C12H11N2O8V in P2_1/m; r2SCAN+rVV10; EFG tensor eigenvalue Vzz for V: 6.11 ×10²¹ V/m²; EFG asymmetry (V): 0.05; V quadrupolar coupling magnitude: 7.68 MHz; V NQR frequency ν_NQR (highest line): 1.65 MHz
CeSe4Br6 in P-1; r2SCAN+rVV10; EFG tensor eigenvalue Vzz for Ce: -5.83 ×10²¹ V/m²; EFG asymmetry (Ce): 0.49
Hf2GaBi3 in P-4m2; r2SCAN meta-GGA; Fermi-level density of states g(EF) in the presence of SOC: 0.32 per eV per atom
Na2PaSb2Se6 in C2/m; r2SCAN+rVV10; mean net atomic charge of Na from Bader analysis: 0.86 e; mean net atomic charge of Pa from Bader analysis: 2.08 e; mean net atomic charge of Sb from Bader analysis: 1.08 e; mean net atomic charge of Se from Bader analysis: -0.99 e
CrO(AsO4) in P2_1/c; r2SCAN+U+rVV10; mean Bader basin volume V_Bader of Cr: 6.5 Å³; mean Bader basin volume V_Bader of As: 7.5 Å³; mean Bader basin volume V_Bader of O: 12.8 Å³
LaZnGa6 in P4/mmm; r2SCAN meta-GGA; λ_dip (reflectance): 520 nm; reflectance R(λ_dip): 59 %
Ca2GaSi in P2_1/m; r2SCAN meta-GGA; elastic tensor component C44: 44.3 GPa; elastic tensor component C55: 29.9 GPa; elastic tensor component C66: 40.5 GPa; elastic tensor component C15: -3.0 GPa; elastic tensor component C25: -0.2 GPa; elastic tensor component C35: 1.1 GPa
Ti2Ru5AlB2 in P4/mbm; r2SCAN meta-GGA; number of electrons in occupied 3d states per Ti atom: 2.7; barycentre of the filled part of the Ti 3d band referenced to the Fermi energy: -1.99 eV; number of electrons in occupied 4d states per Ru atom: 7.3; barycentre of the filled part of the Ru 4d band referenced to the Fermi energy: -2.65 eV; number of electrons in occupied 3p states per Al atom: 2.2; barycentre of the filled part of the Al 3p band referenced to the Fermi energy: -3.24 eV
Ba3Ag4Al4 in Cmcm; r2SCAN meta-GGA; Drude plasma frequency: 1.72 eV; rms electron group velocity at EF: 2.88 ×10⁵ m/s; product of resistivity and mean free path: 52.7 ×10⁻¹⁶ Ω m²; ωp,min: 1.60 eV; maximum plasma frequency: 1.78 eV; ρλ product along the best axis: 47.8 ×10⁻¹⁶ Ω m²
ZnGa5Sn in P4/mmm; r2SCAN meta-GGA; shortest Ga–Ga distance: 2.84 angstrom; minimum zinc–gallium bond distance d_min: 2.84 angstrom; minimum gallium–tin bond distance d_min: 2.95 angstrom
VFe6Al in P4/mmm; r2SCAN meta-GGA; site-projected magnetic moment of V: -1.65 μ_B; site-projected magnetic moment of Al: -0.12 μ_B
Na2TcF7 in C2/c; r2SCAN meta-GGA; separation of the two highest valence bands in the VBM spin channel: 0.00 eV